Simulation summary

PBEsol+DMFT gives Co2Pt (space group P-3m1) a largest local d moment surviving at long times in the paramagnet of 0.998 Bohr magnetons, a largest instantaneous d-shell moment m_inst of 1.697 Bohr magnetons and a quasiparticle mass enhancement factor m*/m_b of 2.441. CHGNet 0.3.0 (machine-learned potential) predicts that Mg4Zn3O7 (space group R3m, no. 160) (under biaxial strain of -3% in the (11-20) plane) has a volume per atom of 10 Å3/atom. r²SCAN predicts that Nb4VRh5 (space group P4/mmm) has a formation enthalpy of -0.4 eV/atom. HISS predicts that C18H16N2O4 (space group P-1, no. 2) (pressure: 4.5 GPa) has a calculated electronic band gap of 3.4 eV. GGA-PBEsol predicts that CoNiAgSb4 (space group C2/m, no. 12) (under biaxial strain of +0.5% in the (010) plane) has a volume per atom of 20 Å3/atom. GLLB-SC gives MgHgCdSe3 (space group P3m1, no. 156) an effective mass of electrons of 0.09 m₀. PBEsol+DMFT gives CoSn4 (space group Ccce) (on the lattice of AuSn4) a largest local d moment surviving at long times in the paramagnet of 0.213 Bohr magnetons, a largest instantaneous d-shell moment m_inst of 1.416 Bohr magnetons and a quasiparticle mass enhancement factor m*/m_b of 1.241. GLLB-SC predicts that SbAs3Se6 (space group P21/m) (-0.8% uniaxial strain along [100]) has a calculated direct band gap of 1.153 eV. r²SCAN gives MnSnCl6 (space group P312, no. 149) (lattice fixed to that of MgSnCl6) a calculated electronic band gap of 1.3 eV. HSE gives CaAg2S2 (space group P-3m1, no. 164) (pressure: 20 GPa) a strong optical absorption onset E_onset at 10 μm⁻¹ of 4.132 eV, a reflectance at 589 nm of 20.56 %, a refractive index at 589 nm of 2.659, an extinction coefficient k at 589 nm of 0.002, a refractive index at 193 nm of 2.643 and an extinction coefficient k at 193 nm of 1.495. SCAN gives Zr4MoN4 (space group I4/m) a density of states N(E) averaged over approximately E_F ± 0.2 eV of 0.207 states/eV per atom. SCAN+rVV10 gives ordered Hg0.4Mg0.6S0.2Se0.8 (space group R3m, no. 160) (remark: doubtful: it includes the strain energy of another functional's geometry) a formation enthalpy of -0.9 eV/atom.